First-principles data

* Si2H6 adsorbed on Si/Ti-terminated C54-TiSi2(131) (axes a < b < c): optB88-vdW//rev-vdW-DF2 (remark: the same calculation in rev-vdW-DF2 missed its lab check) binding energy to the surface (negative if bound) -1.59 eV, formation energy relative to SiH₄(g) and H₂(g) -1.46 eV
* Mo(CO)₆ on clean Cu₂O(111), coverage 0.81 per nm², intact: ωB97M-V//r²SCAN+rVV10 (remark: not checked against measurements; partly dissociated, with a bond stretched by over 18%; a bond of the surface opens) ΔE_ads (negative means binding) -0.72 eV
* amorphous Si₃N₄ with 4.3 NH₂ and 4.3 NH per nm², with adsorbed SiH₄, coverage 0.86 per nm², intact: RPA@PBEsol//r²SCAN+rVV10 (remark: not checked against measurements; one small patch, and a learned potential made the glass; the surface is metastable, as it has a lower form) ΔE_ads (negative means binding) -0.23 eV
* NH₃ on Ru(0001)-(1×1)-H with H in fcc hollow sites, coverage 0.99 per nm², intact: RPA@PBEsol//r²SCAN+rVV10 (remark: not checked against measurements) ΔE_ads (negative means binding) -0.20 eV
* cyclo[CH2CH2CH2CHCH] adsorbed on Sc/Si-terminated ScSi(010) (axes c < a < b): r²SCAN+rVV10//rev-vdW-DF2 (remark: the same calculation in rev-vdW-DF2 missed its lab check; the program warned about an electronic state) binding energy to the surface (negative if bound) -0.93 eV, formation energy relative to CH₄(g) and H₂(g) 4.50 eV
* benzotriazole adsorbed on a free monolayer of MoS2, coverage 0.72 per nm², intact: rev-vdW-DF2//r²SCAN+rVV10 (remark: not checked against measurements) ΔE_ads (negative means binding) -0.60 eV
* EtSH adsorbed on Si(100)-(2×1), with one Cl on each dimer atom, coverage 0.85 per nm², intact: CCSD(T)-corrected RPA+rSE//r²SCAN+rVV10 (remark: not checked against measurements) ΔE_ads (negative means binding) -0.27 eV
* Al(CH3)3 adsorbed on Al-terminated RuAl(100) precovered with 22.3 Ru per nm², 1.07 nm² cell: rev-vdW-DF2 (remark: this method missed its lab check on clean surfaces; the program warned about an electronic state; an adsorbed state may be short-lived; it may split as it lands; the layer is metastable) binding energy to the surface (negative if bound) -3.68 eV, E_ads − E_ads(clean surface), positive if weaker -2.19 eV
* HNMe2 adsorbed on hydroxylated bixbyite In2O3(111), with 3.4 bridging OH per nm², coverage 0.56 per nm², intact: rev-vdW-DF2//r²SCAN+rVV10 (remark: not checked against measurements) ΔE_ads (negative means binding) -1.17 eV
* AlHCl₂ adsorbed on the Cu (111) facet: optB88-vdW//rev-vdW-DF2 (remark: the same calculation in rev-vdW-DF2 missed its lab check) binding energy to the surface (negative if bound) -1.41 eV, ΔEf (vs. Al(s), HCl(g), H₂(g)) -3.32 eV
* IrF₆(ads) on NH-precovered Ir(111) with a NH areal density of 5.8 × 10^14 cm⁻², 1.03 nm² cell: RPBE//rev-vdW-DF2 (remark: the same calculation in rev-vdW-DF2 missed its lab check on clean surfaces; the layer rearranges into a higher form than its reference, and a lower one may exist) binding energy to the surface (negative if bound) -1.88 eV, E_ads − E_ads(clean surface), positive if weaker -0.66 eV
* SiClI₃ on Si-terminated MnP-type RhSi(011), axes b < a < c: optB88-vdW//rev-vdW-DF2 (remark: the same calculation in rev-vdW-DF2 missed its lab check; some starts fell apart, so it may be short-lived) binding energy to the surface (negative if bound) -1.04 eV, formation energy referenced to gas-phase HCl, SiH₄, HI and H₂ -3.88 eV
* HfCp2Cl2 adsorbed on Si0.5Ge0.5(100)-(2×1), with one H on each dimer atom, coverage 0.82 per nm², intact: r²SCAN+rVV10 (remark: not checked against measurements; one random arrangement of the alloy) ΔE_ads (negative means binding) -0.59 eV
* adsorbed C₂H₂ on β-phase Mo₂N(001) with a mixed Mo–N termination: rev-vdW-DF2 (remark: this method missed its lab check) binding energy to the surface (negative if bound) -2.76 eV, formation energy relative to CH₄(g) and H₂(g) 1.74 eV
* AlMe2Cl adsorbed on bare In0.5Ga0.5As(110), coverage 0.69 per nm², intact: r²SCAN+rVV10 (remark: this method missed its lab check; the alloy is an ordered stand-in; counts from the monomer, though the vapour can be largely dimers) ΔE_ads (negative means binding) -1.68 eV
* Si2H6 adsorbed on hydroxylated monoclinic ZrO2(-111), with 4.5 bridging OH per nm², coverage 0.75 per nm², intact: rev-vdW-DF2//r²SCAN+rVV10 (remark: not checked against measurements; a bond of the surface opens) ΔE_ads (negative means binding) -0.54 eV
* EtSH adsorbed on fluorinated β-Ga2O3(010), with 2.9 terminal F and 8.7 bridging F per nm², coverage 0.73 per nm², intact: r²SCAN+rVV10 (remark: not checked against measurements; the surface is metastable, as it has a lower form; a bond of the surface opens) ΔE_ads (negative means binding) -1.71 eV
* tricarbonyl(1,3-cyclohexadiene)ruthenium adsorbed on diamond(100)-(2×1), with one H on each dimer atom, coverage 0.99 per nm², intact: HSE06-D3//r²SCAN+rVV10 (remark: not checked against measurements) ΔE_ads (negative means binding) -0.56 eV
* cod adsorbed on Rh(211), cod: 1,5-cyclooctadiene: optB88-vdW//rev-vdW-DF2 (remark: the same calculation in rev-vdW-DF2 missed its lab check) binding energy to the surface (negative if bound) -2.69 eV, formation energy relative to CH₄(g) and H₂(g) 5.43 eV
* SnCl₄ bound to hydroxylated α-Al₂O₃(0001), areal density of bridging OH 15.3/nm², coverage 0.73 per nm², intact: r²SCAN+rVV10 (remark: not checked against measurements; a bond of the surface opens) ΔE_ads (negative means binding) -1.13 eV
* adsorbed SOCl₂ on amorphous HfO₂ at an OH coverage of 6.7 groups per nm², coverage 0.84 per nm², intact: rev-vdW-DF2//r²SCAN+rVV10 (remark: not checked against measurements; one small patch, and a learned potential made the glass; at best metastable, as a reacted form is lower in r2SCAN+rVV10) ΔE_ads (negative means binding) -0.73 eV
* Cr(CO)₆ adsorbate on the (101) surface of α-cristobalite SiO₂ with a single silanol coverage of 4.9 per nm², coverage 0.61 per nm², intact: r²SCAN+rVV10 (remark: this method missed its lab check) ΔE_ads (negative means binding) -0.55 eV
* CH₂F₂ on the bare (010) surface of orthorhombic NiSi (Pnma, b the shortest lattice parameter), coverage 0.89 per nm², intact: vdW-DF2 (remark: not checked against measurements; the thin slab distorts; the surface is metastable, as it has a lower form; at best metastable, as a reacted form is lower in r2SCAN+rVV10) ΔE_ads (negative means binding) -0.21 eV
* SF₆ on the clean TiN(111) surface, Ti-terminated, coverage 1.08 per nm², intact: r²SCAN+rVV10 (remark: this method missed its lab check; the slab's magnetism is unchecked; the slab's magnetism is probably much exaggerated; at best metastable, as a reacted form is lower in r2SCAN+rVV10) ΔE_ads (negative means binding) -0.22 eV